DFT results

ωB97X-D3(BJ) gives gaseous WEtCl5⁻ (doublet, anion of: pentachloro(ethyl)tungsten) a largest Cl–W–Cl bond angle of 180 deg.
HSE06 on r2SCAN geometries predicts that an In atom (neighbours O at 2.02, 2.10, 2.16, 2.18 and 2.20 Å; nearest metal Ga at 3.04 Å; 3.14 Å from the defect) at interstitial H (charge 0; as H on metal; nearest metals Zn at 1.8 Å, Ga at 2.6 Å, Zn at 2.8 Å, In at 2.8 Å and In at 3.1 Å) in amorphous In-Ga-Zn-O (In:Ga:Zn = 4:2:3) (remark: a learned potential made the glass; the structure isn't a minimum in HSE06; this form is never the stable one in HSE06) has a Ns↑ − Ns↓ in the atom's PAW sphere of -0.001 electrons, a spin-up minus spin-down p occupancy of the atom's PAW sphere of -0.001 electrons and a d contribution to the atomic spin moment inside the PAW sphere of 0.000 electrons.
r2SCAN molecular dynamics predicts that one impact of a neutral 6.8 eV Xe atom on clean (111)-oriented platinum surface (target at 0 K, bombarded at 30° to the normal, line of incidence 1.27 and 1.59 Å from two Pt atoms in the top surface plane) (remark: not checked against measurements; one trajectory, not a mean) has a no. of slab bonds still broken at the end of 0.00.
ωB97M-V/C-PCM//B3LYP-D4 predicts that the solution reaction H2O + Ti(OH)3(OSi(OH)3) → Si(OH)4 + Ti(OH)4 (solvent: water) (solutes in molecular (undissociated) form, 1 M in pure water, implicit solvation only) (remark: checked against only a few measurements) has a ΔG at 25 °C of 2.5 kJ/mol.
optB88-vdW//r2SCAN+rVV10 gives the reaction HfCp(NMe2)3 → Hf(C5H5)(NMe2)2* + NMe2* (HfCp(NMe2)3 = (cyclopentadienyl)tris(dimethylamido)hafnium) at a full inhibitor layer of diethyl sulfide (bound by Et2S → C2H5S* + C2H5*; 2.5 per nm²) on Ru (0001), bare (1.57 nm² supercell) (remark: not checked against measurements; from a constrained structure, not a true saddle; the inhibitors move aside, over an unknown barrier) a transition-state energy referenced to the reactants at infinite separation of 1.23 eV, a surface reaction barrier starting from the adsorbed state of 2.33 eV and a shift of the transition-state energy by the inhibitor, inhibited less uninhibited surface, each at its best site of 2.94 eV.
ωB97X-D3(BJ) predicts that gaseous SiH3CH2SiH2Me⁺ (doublet, cation of: 1,3-disilabutane) has a net Hirshfeld charge on the CH3 fragment of 0.10 e, a net Hirshfeld charge on the SiH2 fragment of 0.39 e, a net Hirshfeld charge on the CH2 fragment of 0.11 e, a net Hirshfeld charge on the SiH3 fragment of 0.39 e, a Hirshfeld spin population on the CH3 group of 0.15 and a Hirshfeld spin population on the SiH2 group of 0.12.
rev-vdW-DF2//r2SCAN+rVV10 predicts that the reaction [C5H9O2]* + Hf(NMe2)4 → NMe2* + [C5H9O2]Hf(NMe2)3 (Hf(NMe2)4 = tetrakis(dimethylamido)hafnium) at a full inhibitor layer of pivalic acid (bound by tBuCOOH + OH* → C5H9O2* + H2O; 2.8 per nm²) on amorphous SiO2 with 4.1 OH per nm² (1.45 nm² cell) (remark: not checked against measurements; an unconfirmed saddle; one patch of a glass that a learned potential made; the slab has a lower form) has a transition-state energy referenced to the reactants at infinite separation of 1.10 eV and a surface reaction barrier starting from the adsorbed state of 1.81 eV.
LAK + Boltzmann transport predicts that Al-terminated θ-CuAl2(110) under a thin melt-quenched TiN layer (layer of 44 atoms per nm², mean of 2 samples, cut with its top layer 1.35 Å above the next (Al) layer, termination variant 1, 163 Å² surface cell) (remark: the same calculation in r2SCAN missed its lab check on pure metals; a learned potential made the layer; so thin a layer can crystallize, which makes the result depend on the cell) has a 1 − p, with p the Fuchs specularity parameter (0 for specular reflection) of 0.917, a surface-scattering contribution to the resistivity–thickness product per surface, thick-film limit, averaged over current directions of 12.33 μΩ cm nm, an excess resistivity × film thickness per surface, thick-film limit, for current flow along [001] of 11.38 μΩ cm nm and an excess resistivity × film thickness per surface, thick-film limit, for current flow along [1-10] of 13.27 μΩ cm nm.
rev-vdW-DF2//r2SCAN+rVV10 predicts that the removal of one surface atom as AlI3(g) on I adsorbed on clean Al(110), coverage 13.3 nm⁻² (0.90 nm² surface cell) (remark: not checked against measurements; a rebuilt layer, which a real surface needn't reach; an upper bound) has a removal energy of the most easily removed site found, with surface species providing any ligands of 0.40 eV.
one-shot HSE06 on r2SCAN+rVV10 orbitals and geometries gives a free-standing (100) film of 6 cation layers cut from polar orthorhombic (Pca21) ZrO2 (polar axis c, 1×2 cell, bare, doped with 2 Al for Zr and 1 O vacancy per 51 Å² cell, dopants in the outermost cation layer) (remark: not checked against measurements; the k-mesh can miss a band edge) an IP (surface near the dopants) of 8.71 eV, an IE (face away from the dopants) of 8.18 eV, a depth of the conduction band minimum below the vacuum level of the face near the dopants of 3.64 eV, a χ (surface far from the dopants) of 3.12 eV and a calculated Eg (counting any surface states) of 5.1 eV.
RPBE predicts that oxygen vacancy near the interface of silicon (001) with Si4O5N2 (1.9 Å into the amorphous Si4O5N2 from interface 1, total charge 0, reaction: Si-Si + H2 → Si-H + H-Si) (remark: one path at one site in one model; not checked against measurements) has a forward activation energy of 1.72 eV, an Ea,rev of 2.06 eV and a reaction energy of -0.34 eV.
HSE06 + Boltzmann transport with a constant mean free path predicts that AuCu3-type LuPt3 (r2SCAN-relaxed structure) (remark: not checked against measurements) has an orbital MR (B ⊥ I, Bλ = 100 T nm, three-axis average) of 0.85 %, an orbital MR (B ⊥ I, Bλ = 1000 T nm, three-axis average) of 24 %, a longitudinal orbital MR (three-axis average, field × mean free path = 100 T nm) of 0.52 % and a longitudinal orbital MR (three-axis average, field × mean free path = 1000 T nm) of 22 %.
r²SCAN gives B-substituted wurtzite AlN (16.7% cation-site substitution) ((0001) layer biaxially strained by +2%, one Al40B8N48 quasirandom cell, no configurational averaging) (remark: the same calculation in HSE06 missed its lab check) a calculated Eg (counting any defect levels) of 4.7 eV.
ωB97M-V//ωB97X-D3(BJ) predicts that the gas-phase dissociative ionization e⁻ + InH(OEt) → In(OEt) + H⁺ + 2 e⁻ (remark: not checked against measurements) has an Eth (thermochemical, 0 K) of 14.36 eV.
r2SCAN ΔSCF on HSE06 geometries gives an O atom (bonded to 2 Si at 1.60 to 1.61 Å with an angle of 147°; 5.7 Å into the amorphous SiO2 from the interface) in a stack of SiO2 on (1-100)-oriented GaN (remark: atoms' shifts narrowly missed their lab check; one small model of the interface) a ΔEB(O 1s) referenced to the average line position inside the a-SiO2 layer of -0.15 eV.
optB88-vdW//r2SCAN+rVV10 gives the reaction N-H* + PH2(tBu) → N-PH2* + isobutane (PH2(tBu) = (tert-butyl)phosphine) on amorphous Si3N4, surface groups: 4.3 NH2/nm² + 4.3 NH/nm² (1.16 nm² supercell) (remark: not checked against measurements; its edge-sharing tetrahedra may be unusually reactive; one patch of a glass that a learned potential made; the slab has a lower form) an energy of the adsorbed products relative to the separated reactants of -0.63 eV, a reaction energy to the fully separated products, referenced to the separated reactants of -0.21 eV, an overall reaction energy, separated reactants to separated products (annealed surface) of -0.38 eV and a by-product desorption energy of 0.42 eV.
GGA-PBEsol predicts that polar orthorhombic (Pca21) HfO2 with Ce on 6.25% of the cation sites ((001) film at -3% biaxial strain, one quasi-random Hf30Ce2O64 cell, uniform polarization reversal with the polar and spacer layers swapping roles) (remark: the same calculation in r2SCAN+rVV10 missed its lab check; real films switch at far lower fields) has an intrinsic coercive field from the maximum slope of the switching path, forward of 17.3 MV/cm and an intrinsic Ec from the steepest slope of the path (backward) of 17.3 MV/cm.
HSE06+D3(BJ)//r2SCAN+rVV10 predicts that bare GaN(10-10) (remark: a thin slab's edges, which may be those of its other face) has a valence band maximum relative to the vacuum level of -6.27 eV and a conduction band minimum relative to the vacuum level of -3.46 eV.
ωB97M-V without VV10//ωB97X-D3(BJ) gives gaseous AlMe(SiH3) (name: methyl(silyl)aluminium) (remark: not checked against measurements) an isotropic static electronic polarizability of 13.5 Å^3.
PBEsol ΔSCF on r2SCAN+rVV10 geometries predicts that a surface Rh atom (bonded to 9 Rh, and to Al of the adsorbate; level with the adsorbate-free surface's top heavy atom) beside reacted AlCl3 (split into AlCl2 (on Rh) and Cl (on Rh)) on bare Rh(111) (coverage 1.01 per nm²) (remark: its lab check passed, but had no case like this; other products may be lower) has a Rh 3d5/2 core-electron binding energy (CEBE) from EF on a scale anchored to one measured line of 306.87 eV and a Rh 3d5/2 core-level shift with respect to the substrate line of -0.34 eV.
harmonic transition-state theory on RPBE//rev-vdW-DF2 predicts that the TiI4* + AlCl2* ⟶ AlCl2I* + TiI3* step at the Al-terminated γ-TiAl (110) slab (remark: may include the slab's own magnetism; an adsorbed state has a lower form, perhaps behind a barrier; DFT didn't follow the whole path) has a log10 of the forward rate constant in s⁻¹ at 200 °C, per site at unit coverages of 9.0, a log10 of the forward rate constant in s⁻¹ at 300 °C, per site at unit coverages of 9.5 and a log10 of the forward rate constant in s⁻¹ at 400 °C, per site at unit coverages of 9.8.
HSE predicts that the Mg_Zn–O_i complex in InGaZnO4 (indium gallium zinc oxide) (P2/m) (ordered cation sublattice, most stable configuration taken separately for each charge state) (remark: the pair may not be bound; the supercell may bias an open shell's anisotropy; not checked against measurements) has an ε(+1/0) − E_VBM at ΔV/V = -1.5% (hydrostatic) of 0.818 eV, an ε(+1/0) − E_VBM at ΔV/V = +1.5% (hydrostatic) of 0.908 eV, a Fermi level above EV at which the stable charge state changes between +1 and 0, with -2% biaxial strain in the (001) plane of 1.119 eV, a Fermi level above EV at which the stable charge state changes between +1 and 0, with +2% biaxial strain in the (001) plane of 0.634 eV, a (+1/0) charge transition level above the VBM at -1% strain under uniaxial stress along [100] of 0.902 eV and a (+1/0) charge transition level above the VBM at +1% strain under uniaxial stress along [100] of 0.823 eV.
transition-state theory on r2SCAN+rVV10 predicts that trichloro(cyclopentadienyl)hafnium adsorbed on a full inhibitor layer of aniline (bound by aniline → C6H6N* + ½ H2; 5.4 per nm²) on Cu (111), bare (in-plane cell area 1.48 nm², pressure of the gas 10 Pa) (remark: not checked against measurements; with estimated vibrations) has a log₁₀ of the equilibrium fractional surface coverage of the undissociated molecule at 250 °C, reactions excluded of -10.3.
PBEsol + Boltzmann transport with a constant mean free path predicts that Mg2Ir5GaB2 (P4/mbm) (r2SCAN-relaxed structure) (remark: the same calculation in r2SCAN missed its lab check) has an apparent carrier conc. n_Hall at 295 K (from magnitude of avg. RH) of 2.06 ×10²² cm⁻³ and a μH/λ at 295 K (mean free path λ in nm) of 1.91 cm2/V·s.
scalar-relativistic Hartree-Fock gives a pair of neutral Hf and Os atoms in vacuum (ΔE = E_pair − ΣE_atom, lowest electronic state identified) (remark: not checked against measurements; lacks spin-orbit coupling, which matters here) an E_int at R = 1.1 Å of 160.8 eV, an E_int at R = 1.2 Å of 97.08 eV, an E_int at R = 1.3 Å of 58.26 eV, an E_int at R = 1.4 Å of 34.47 eV, an E_int at R = 1.5 Å of 20.03 eV and an E_int at R = 1.6 Å of 11.48 eV.
HSE gives N on O's site in cubic Y2O3 (Ia-3) (charge +3, spin 1, about C1 symmetry, nucleus: O with 1 N at 1.26 Å and 3 Y at 2.38 to 2.65 Å, 1.26 Å from the atom with the most spin) (remark: this charge is never the stable one) a site-projected net spin of p character (PAW sphere) of 0.415 electrons.
r2SCAN+rVV10//rev-vdW-DF2 gives Al–Br bond cleavage in adsorbed AlBr on Mo(110), leaving Al* and Br* (remark: this method puts whole depositions too far uphill) an energy change of the surface reaction, each species adsorbed on its own of -0.56 eV.
r2SCAN+rVV10 predicts that a full inhibitor layer of hexamethyldisilazane (bound by SiMe3(NHSiMe3) → Si2C6H18N* + ½ H2) on W (110), bare (supercell area 1.48 nm², surface density 2.0 molecules per nm²) (remark: a molecule has in effect broken) has an E_vac − EF of 2.97 eV.
one-shot HSE06 on r2SCAN+rVV10 orbitals and geometries predicts that a Wulff-shaped particle of brookite (Pbca) TiO2 (with water at a chemical potential of -1.0 eV from a free molecule's energy at 0 K, from bulk and surface energies alone) (remark: the same calculation in r2SCAN+rVV10 missed its lab check; probably wrong, as the bulk phases come out in the wrong order) has an equivalent sphere diameter above which it is more stable than the rutile (P42/mnm) phase (at that phase's density) of 4.8 nm.
r²SCAN gives the Cu_Al defect in Ti2AlN (P6_3/mmc) a Cu Bader charge of -1.20 e, a Cu magnetic moment of 0.0 μB, a relaxation volume ΔV_rel of -0.8 Å^3, a d_min(Cu-Ti) of 2.82 Å and a d_min(Cu-Al) of 2.90 Å.
transition-state theory on HSE06-D3(BJ)//r2SCAN+rVV10 predicts that MoO2Cl2 adsorbed on a full inhibitor layer of isopropanol (bound by iPrOH + OH* → C3H7O* + H2O; 3.6 per nm²), less one molecule per cell, on amorphous Al2O3 with 7.2 OH per nm² (1.11 nm² cell, gas at 10 Pa) (remark: not checked against measurements; one patch of a glass that a learned potential made; the slab has a lower form; with estimated vibrations) has a log₁₀ of the equilibrium fractional surface coverage of the undissociated molecule at 400 °C, reactions excluded of -3.9.
rev-vdW-DF2//r2SCAN+rVV10 predicts that the etch step (*Ge)2(*SiCl)SiCl + Cl(g) → (*Ge)2SiCl2 + *SiCl• (Cl• breaking the Si-Si dimer bond; Ge in place of two of the site's Si neighbours) on Si(100)-(2×1), with one Cl on each dimer atom (1.18 nm² cell) (remark: r2SCAN+rVV10 missed its lab check on barriers; a structure isn't fully relaxed; its electronic state is in doubt; other bonds change too; semilocal DFT tends to lower or remove radicals' barriers; the etchant has already bound at the start; the path was followed in a higher electronic state; the saddle may be that of another motion) has an Ea (relative to an intermediate) of 0.16 eV and an overall activation energy, taken as the largest climb from any state to a later one of 0.16 eV.